First-principles data

clean (110) surface of molybdenum, reaction MoOCl4 → MoOCl3* + Cl* at a full inhibitor layer of butylphosphonic acid (bound by BuPO3H2 → PC4H10O3* + ½ H2; 5.9 per nm²), less one molecule per cell,, slab cell with a surface area of 1.54 nm² | optB88-vdW//r2SCAN+rVV10 (remark: not checked against measurements; a product has no bond to the surface, and might desorb; the inhibitors move aside, over an unknown barrier; the reference layer relaxed to a lower form) | reaction energy from the separated reactants to the adsorbed products: -2.00 eV
reaction CCHCHCHCHC* + O* → CCHCHCCHC* + OH* on the Ru(10-11) surface | RPBE//rev-vdW-DF2 (remark: not checked against measurements) | reaction energy relative to isolated adsorbed species, without coadsorbate interactions: 0.14 eV